DFT results

r²SCAN+rVV10 predicts that a short-circuited Mo(110)/Hf0.5Zr0.5O2(001)/Mo(110) capacitor with a polar Pca2_1 film (8 cation planes thick, ordered alloy, bcc Mo strained to fit the film, abrupt single-domain model, polarization counted from cubic fluorite, with Mo in place of all the outermost cations and 1 O added for each outermost cation at its top interface, polarized away from the top interface, planes counted from the interface that the polarization points away from) (remark: not checked against measurements; the film became distorted at an interface) has a cation ⟨q_Bader⟩ in cation layer 1 of 2.09 e, a cation ⟨q_Bader⟩ in cation layer 2 of 2.67 e, a cation ⟨q_Bader⟩ in cation layer 3 of 2.67 e, a cation ⟨q_Bader⟩ in cation layer 4 of 2.67 e, a cation ⟨q_Bader⟩ in cation layer 5 of 2.67 e and a cation ⟨q_Bader⟩ in cation layer 6 of 2.67 e.
r²SCAN+rVV10 gives a short-circuited Ru(0001)/Hf0.5Zr0.5O2(001)/Ru(0001) capacitor with a polar Pca2_1 film (8 cation planes thick, ordered alloy, hcp Ru strained to fit the film, abrupt single-domain model, polarization counted from cubic fluorite, polarized from bottom to top, with one O moved from the film's outermost layer into the electrode at the top interface, one per 79 Å², neutral cell, planes counted from the interface that the polarization points away from) (remark: not checked against measurements; the electrode is strained by up to 5.9%) a cation ⟨q_Bader⟩ in cation layer 1 of 2.57 e, a cation ⟨q_Bader⟩ in cation layer 2 of 2.67 e, a cation ⟨q_Bader⟩ in cation layer 3 of 2.67 e, a cation ⟨q_Bader⟩ in cation layer 4 of 2.67 e, a cation ⟨q_Bader⟩ in cation layer 5 of 2.67 e and a cation ⟨q_Bader⟩ in cation layer 6 of 2.67 e.